Computed values

## GeSnY2Zn (No. 59)
r²SCAN results
ΔHf: -0.74 eV atom⁻¹

## Pd2SiSr2 (No. 43)
r²SCAN results
abs. cross section per particle volume (small sphere in water, 400–700 nm): 25 μm²/μm³
abs. cross section per particle volume (small sphere in water, 700–1350 nm): 5.0 μm²/μm³

## C11H12N2O (No. 4)
r2SCAN+rVV10 results
energy separation ΔE to the next valence band: 0.00 eV

## F5H2NTe (No. 4)
r2SCAN+rVV10 shifted to the HSE06 gap results
direct absorption edge (α = 1 μm⁻¹): 4.83 eV
theoretical absorption onset relative to the band gap: 0.20 eV
direct absorption edge (α = 10 μm⁻¹): 5.49 eV
α_direct at λ = 589 nm: 0.00 per μm
theoretical maximum power conversion efficiency of a 0.5 μm thick solar cell from direct absorption: 0.0 %